PbBiTeI3 [P3m1, No. 156] by HSE06 hybrid DFT -> computed lowest direct bandgap 1.81 eV
SrPbTi2O6 [Pmc21, No. 26] by r2SCAN meta-GGA -> ρ_calc 6.59 g/cc, E_hull (compound itself excluded from the hull) 8 meV atom⁻¹, cohesive energy of the solid 6.09 eV per atom
AgGaGeS4 [I-4] by r2SCAN meta-GGA -> volume 23 A^3/atom
LaC6 [R-3m, No. 166], element: La by PBEsol, harmonic -> minimum PBEsol ω_opt at Γ (< 0 if imaginary) 106 cm^-1, ω_max(Γ) (PBEsol, no NAC) 1533 cm^-1, minimum phonon wavenumber over wave vectors that double the unit cell (DFT-PBEsol, negative when imaginary) 45 cm^-1, largest imaginary phonon frequency from PBEsol (shown as negative, 0 if none) 0 cm^-1, maximum phonon frequency (PBEsol) 1539 cm^-1, centroid of the PBEsol phonon density of states 750 cm^-1
monoclinic aluminum orthoniobate by r2SCAN meta-GGA (remark: without LO-TO splitting) -> top zone-centre optical mode 945 cm^-1
Ti4NiH5 [P-4m2] by r2SCAN meta-GGA -> formation energy from the elements -0.5 eV per atom
Pd3Cu2Ge4 [P63/mmc, No. 194] by r2SCAN meta-GGA -> magnetic moment per atom 0.0 Bohr magnetons per atom
NaBeSnF7 [P21/c] by r2SCAN+rVV10 -> formation energy from the elements -3.0 eV per atom